r2SCAN meta-GGA gives CoRu4Rh3 [P-6m2, no. 187] a density ρ of 12.03 g/cm^3, an energy above the convex hull of competing phases of 89 meV/atom, a cohesive energy of 5.70 eV per atom and a Fermi-level density of states of 1.00 per eV per atom.
r2SCAN meta-GGA predicts that InAl3N4 [P21] has a density ρ of 4.54 g/cm^3, an energy above the convex hull of competing phases of 19 meV/atom and a cohesive energy of 5.27 eV per atom.